First-principles data

* Si3Ge (P-4m2) with Ga on 3.12% of the Ge sites (3.8×10²⁰ cm⁻³), ordered alloy, periodic array of neutral dopants, at the undoped r2SCAN lattice, no spin-orbit coupling: TASK on r2SCAN geometries (remark: the same calculation in HSE06 missed its lab check) hole optical mass from rigid-band filling of the pure host to the same carrier concentration 0.295 m0, ħω_p (unscreened, undoped host in the RBA, equal hole density) 1.33 eV
* Bi-doped Si$_{3}$Ge (P-4m2, 6.25% of Ge sites substituted, 7.5×10²⁰ cm⁻³), periodically doped ordered alloy, neutral impurities, r2SCAN cell parameters from before doping, excluding SOC: LAK on r2SCAN geometries (remark: the same calculation in HSE06 missed its lab check) electron effective mass from the plasma frequency (undoped host, rigid bands, same n) 0.456 m0, bare plasma frequency ω$_{p}$ of the pristine host under rigid-band n-type doping to the same carrier density 1.51 eV
* F-43m SiGe host with phosphorus incorporated at 1.56% of the silicon lattice positions (3.7×10²⁰ cm⁻³), periodically doped ordered alloy, neutral impurities, r2SCAN cell parameters from before doping, excluding SOC: r2SCAN meta-GGA (remark: the same calculation in HSE06 missed its lab check) electron effective mass from the plasma frequency (undoped host, rigid bands, same n) 0.333 m0, bare plasma frequency ω$_{p}$ of the pristine host under rigid-band n-type doping to the same carrier density 1.23 eV
* B-doped SiGe (F-43m, 6.25% of Ge sites substituted, 1.5×10²¹ cm⁻³), periodically doped ordered alloy, neutral impurities, r2SCAN cell parameters from before doping, excluding SOC: HSE06 on r2SCAN geometries (remark: this method missed its lab check) hole optical mass from rigid-band filling of the pure host to the same carrier concentration 0.349 m0, ħω_p (unscreened, undoped host in the RBA, equal hole density) 2.41 eV
* 4H-SiC:N (P63mc, [N] = 1.3×10²¹ cm⁻³, 2.78% of C sites), ordered neutral h-site dopants, 4 Si neighbors, undoped-host lattice (r2SCAN), site sym. 3m, w/o SOC: TASK on r2SCAN geometries (remark: the same calculation in HSE06 missed its lab check; another form is close in energy, and other methods may prefer it) electron effective mass from the plasma frequency (undoped host, rigid bands, same n) 0.428 m0, bare plasma frequency ω$_{p}$ of the pristine host under rigid-band n-type doping to the same carrier density 2.08 eV
* 3C-SiC (F-43m) with Al on 3.12% of the Si sites (1.5×10²¹ cm⁻³), periodic array of neutral dopants, at the undoped r2SCAN lattice, no spin-orbit coupling: LAK on r2SCAN geometries (remark: the same calculation in HSE06 missed its lab check) hole optical mass from rigid-band filling of the pure host to the same carrier concentration 0.710 m0, ħω_p (unscreened, undoped host in the RBA, equal hole density) 1.71 eV
* 3C-SiC (space group F-43m) with 0.926% of the Si atoms replaced by Al (4.5×10²⁰ cm⁻³), periodically repeated neutral dopants, lattice constants fixed at the undoped r2SCAN values, no SOC: LAK on r2SCAN geometries (remark: the same calculation in HSE06 missed its lab check) hole optical mass from rigid-band filling of the pure host to the same carrier concentration 0.686 m0, ħω_p (unscreened, undoped host in the RBA, equal hole density) 0.949 eV
* Nb-doped 2H-WSe$_{2}$ (P63/mmc, 12.5% of W sites substituted, 2.0×10²¹ cm⁻³), layered bulk, neutral dopants in a periodic supercell, undoped r2SCAN+rVV10 lattice parameters, without SOC: LAK on r2SCAN+rVV10 geometries (remark: the same calculation in HSE06 missed its lab check) hole optical mass from rigid-band filling of the pure host to the same carrier concentration 0.881 m0, ħω_p (unscreened, undoped host in the RBA, equal hole density) 1.78 eV
* diamond-structure Si (Fd-3m) in which As replaces 1.56% of the atoms (N_As = 7.7×10²⁰ cm⁻³), periodically repeated neutral dopants, lattice constants fixed at the undoped r2SCAN values, no SOC: r2SCAN meta-GGA (remark: the same calculation in HSE06 missed its lab check) electron effective mass from the plasma frequency (undoped host, rigid bands, same n) 0.362 m0, bare plasma frequency ω$_{p}$ of the pristine host under rigid-band n-type doping to the same carrier density 1.72 eV
* 3C-SiC (F-43m) with Sb on 3.7% of the Si sites (1.8×10²¹ cm⁻³), periodic array of neutral dopants, at the undoped r2SCAN lattice, no spin-orbit coupling: r2SCAN meta-GGA (remark: the same calculation in HSE06 missed its lab check) electron effective mass from the plasma frequency (undoped host, rigid bands, same n) 0.381 m0, bare plasma frequency ω$_{p}$ of the pristine host under rigid-band n-type doping to the same carrier density 2.55 eV
* Al-doped Si$_{3}$Ge (P-4m2, 6.25% of Ge sites substituted, 7.5×10²⁰ cm⁻³), periodically doped ordered alloy, neutral impurities, r2SCAN cell parameters from before doping, excluding SOC: TASK on r2SCAN geometries (remark: the same calculation in HSE06 missed its lab check) hole optical mass from rigid-band filling of the pure host to the same carrier concentration 0.315 m0, ħω_p (unscreened, undoped host in the RBA, equal hole density) 1.82 eV
* Te-doped Si$_{3}$Ge (P-4m2, 6.25% of Ge sites substituted, 7.5×10²⁰ cm⁻³), periodically doped ordered alloy, neutral impurities, r2SCAN cell parameters from before doping, excluding SOC: LAK on r2SCAN geometries (remark: the same calculation in HSE06 missed its lab check; the sampled k-points may miss some valleys) electron effective mass from the plasma frequency (undoped host in jellium, same n) 0.474 m0, unscreened plasma frequency of the undoped host with the same number of electrons in a jellium background 2.09 eV